Hg3ZnSe4 in I-42m by r2SCAN+rVV10 → nearest neighbours (Zn–Se) 2.45 Å, nearest neighbours (Hg–Se) 2.66 Å
La2Fe5Si4 in #69 by r²SCAN → nearest neighbours (Fe–Si) 2.31 Å, nearest neighbours (La–Si) 3.16 Å